Crystal  Space group  System  Functional  Energy of the cheapest swap of Au and Cs [eV]
AuCsIn2S4  P-3m1, trigonal  elements: Au and Cs  r2SCAN+rVV10  1.06